Calculated properties

Br2INa(11-20) surface in P6_3/mmc, slab thickness = 9.2 Å by DFT-LDA -> electron affinity χ 4.84 eV
BeHg3S4 in Cm, neutral S vacancy defect (VS) (site 4 of 4), supercell size: 32 atoms, reference: pure elements by r2SCAN meta-GGA -> formation enthalpy 0.80 eV
monoclinic O3W in P2_1/c, Y incorporated on the W sublattice (YW) (site 2 of 2), 1-in-8 replacement by r²SCAN+rVV10 -> ΔE_sub 3.80 eV
CuHf2Si4(001) surface in Cmcm, slab thickness = 9.1 Å by r2SCAN meta-GGA -> average DOS within approximately ±0.2 eV of the Fermi level 0.414 states/eV per atom
InSb2Se in R3m, sheet, 1 layer by DFT-LDA (remark: doubtful) -> work function 5.53 eV
O8U3(10-10) surface in P-62m, slab thickness = 11.7 Å by DFT (PBEsol) (remark: doubtful) -> work function 3.60 eV
Sr2Cu3Al6 in P31m by r²SCAN+rVV10 -> average DOS within approximately ±0.4 eV of the Fermi level 0.407 states/eV per atom
Br4CaTl2 in C2/m by DFT (PBEsol) -> bulk modulus 13 GPa
NbScSi in I4/mmm, neutral Nb vacancy defect (VNb), supercell size: 30 atoms, reference: pure elements by DFT (PBEsol) -> formation enthalpy 1.95 eV
ordered PtSn0.25Ge0.75Se in P1 by HSE06 hybrid DFT -> calculated density 10.49 g/cm³, nearest-neighbor distance averaged over all atoms 2.494 Å, unit-cell parameter a 6.065 Å, unit-cell edge length b 6.094 Å, c 6.138 Å, mean bond length at the Sn site for 4-fold coordination 2.582 Å
P3Sr in C2/m by HSE06 hybrid DFT -> calculated energy gap 0.35 eV
AlCu2Ni(100) surface in I-4m2, slab thickness = 5.4 Å by r2SCAN meta-GGA (remark: doubtful) -> average DOS within approximately ±0.2 eV of the Fermi level 0.476 states/eV per atom
Ca2I6Pb in P-31m, 2D sheet, 1L by HSE06+D3 -> electron affinity χ 2.74 eV
Au in Fm-3m, As substituting for Au, 1 in 27 by r2SCAN meta-GGA -> ΔE_sub 0.75 eV
Au4Ti in C2/m, Pb incorporated on the Au sublattice (PbAu), 1-in-24 replacement by DFT (PBEsol) -> ΔE_sub 2.00 eV
GaTe5Y6(010) surface in C2/m, slab thickness = 12.8 Å by DFT (PBEsol) -> work function 3.09 eV